First-principles data

Crystal; Symmetry; Theory; Voigt–Reuss–Hill shear modulus [GPa]; VRH-averaged elastic modulus E [GPa]; Single-crystal elastic constant C11 [GPa]; Single-crystal elastic constant C12 [GPa]; Single-crystal elastic constant C13 [GPa]; Single-crystal elastic constant C33 [GPa]
Ti5C4O; R-3m; MACE-MPA-0 (machine-learned potential); 165.3; 404.1; 483.9; 127.7; 130.3; 440.6
Mn5Ru; P-62m; PET-OMat-S (machine-learned potential); 102.6; 267.5; 370.5; 176.5; 143.1; 378.5